formula  theory  shortest distance across the interface [Å]  interface dipole Δ [eV]
rhombohedral Bi2Se3 (0001) with an orthorhombic CrB (010) overlayer  r2SCAN+rVV10  2.25  -0.699
α-SrTa2O6 (100) with an α-Al (110) overlayer  r2SCAN+rVV10  1.79  0.827